Computed values

At the SG4 level, AuMgY4Zn2 [R-3m] shows a DOS within ~0.4 eV of E_F of 0.831 states/eV per atom.

According to DFT (r2SCAN), a neutral In vacancy defect in AgIn4Ni [P4/mmm] (24 atoms per supercell) has a DOS within ~0.4 eV of E_F of 0.407 states/eV per atom.

At the DFT (PBEsol) level, a neutral Sn interstitial in SrZnGa2Sn [Imm2] (25-atom cell) shows a DOS within ~0.4 eV of E_F of 0.326 states/eV per atom.

At the DFT-LDA level, Si on the Bi site in BiCoLa3 [R-3m] (substitution level 1/7) shows a DOS within ~0.4 eV of E_F of 0.857 states/eV per atom.

According to SOGGA, Ta5MoN6 [P31m] has a DOS within ~0.4 eV of E_F of 0.329 states/eV per atom.

According to DFT (r2SCAN), a neutral P vacancy defect in AlIn3N3P [P3m1] (32 atoms per supercell) has a DOS within ~0.4 eV of E_F of 0.120 states/eV per atom.

At the DFT (PBEsol) level, a neutral Mg-on-Ni antisite in BMg2Ni3 [R-3m] (24 atoms per supercell) shows a DOS within ~0.4 eV of E_F of 0.445 states/eV per atom.

According to BEEF-vdW, Pb on the Bi site in Bi6In8Mg [R-3] (substitution level 1/12) has a DOS within ~0.4 eV of E_F of 0.454 states/eV per atom.

At the DFT (PBEsol) level, Na on the Nb site (12-fold site) in B4Nb3 [C2/m] (substitution level 1/15) shows a DOS within ~0.4 eV of E_F of 0.225 states/eV per atom.

At the LAK level, a neutral Ir-on-Al antisite in Mg2IrAl3 [P63/mmc] (36-atom cell) shows a DOS within ~0.4 eV of E_F of 0.376 states/eV per atom.

At the DFT (PBEsol) level, C2La3N3Rh2 [I4/mmm] shows a DOS within ~0.4 eV of E_F of 0.299 states/eV per atom.

At the hybrid DFT (HSE06) level, Co on the Ni site in BLaNi3Pd [P6/mmm] (substitution level 1/18) shows a DOS within ~0.4 eV of E_F of 0.300 states/eV per atom.

At the DFT (PBEsol) level, C2Ge2Si3 [R3m] (remark: doubtful: it relaxed to a cell whose proportions differ from the given one's by over 8%) shows a DOS within ~0.4 eV of E_F of 0.179 states/eV per atom.

At the DFT (PBEsol) level, In on the Al site (site 1 of 5) in Ag4Al5Ni [Pm] (substitution level 1/20) shows a DOS within ~0.4 eV of E_F of 0.279 states/eV per atom.

According to HSEsol, Ir substituting for Nb (5-fold site) in gamma-Nb4N3 [I4/mmm] (1 in 20) has a DOS within ~0.4 eV of E_F of 0.339 states/eV per atom.

According to optPBE-vdW, a neutral Ti-on-Al antisite in AlCNTi3 MAX phase [P-3m1] (48 atoms per supercell) has a DOS within ~0.4 eV of E_F of 0.485 states/eV per atom.

At the rVV10 level, Y2Co3AlGe4 [P-4m2] shows a DOS within ~0.4 eV of E_F of 0.671 states/eV per atom and a maximum spin magnetic moment on a single atom of 0.000 μB.

At the DFT (r2SCAN) level, Zn on the Ga site in Ga2La2Mg [P4/mbm] (substitution level 1/12) shows a DOS within ~0.4 eV of E_F of 1.003 states/eV per atom.

According to r2SCAN+SOC, a neutral Zn vacancy (site 3 of 3) in Zr4NbZn5 [P4/mmm] (40-atom cell) has a DOS within ~0.4 eV of E_F of 0.627 states/eV per atom.

At the DFT (PBEsol) level, a neutral Hf-on-Bi antisite in Bi2GaHf6 [P-62m] (27 atoms per supercell) shows a DOS within ~0.4 eV of E_F of 0.618 states/eV per atom.

At the DFT (r2SCAN) level, Ti on the Ir site in L12 Ir3Nb (substitution level 1/24) shows a DOS within ~0.4 eV of E_F of 0.433 states/eV per atom.

According to DFT (r2SCAN), a neutral C vacancy defect in AlCTi2 [R-3m] (28 atoms per supercell) has a DOS within ~0.4 eV of E_F of 0.524 states/eV per atom.

At the DFT-LDA level, Si on the C site in CZn [P-3m1] (substitution level 1/18) shows a DOS within ~0.4 eV of E_F of 0.162 states/eV per atom.

At the DFT (PBEsol) level, Ga6MgSc [P4/mmm] shows a DOS within ~0.4 eV of E_F of 0.408 states/eV per atom.